DFT results

crystal & symmetry & theory & formation energy referenced to the I41/amd phases of HfSiO4 and ZrSiO4 [meV atom⁻¹] \\
\hline
HfZrSi2O8 & I-4m2 & DFT-LDA & 0.222 \\